trigonal tungsten hemicarbide (space group P-31m), chromium diffusion via vacancies, substitutional on the W site, paired with V_W; RPBE on r2SCAN geometries; magnetic moment of Cr (at the transition state): 0 μB
Mo3Si (space group Pm-3n), Cr on Si's site; PBEsol on r2SCAN geometries; magnetic moment of Cr: 0.99 μB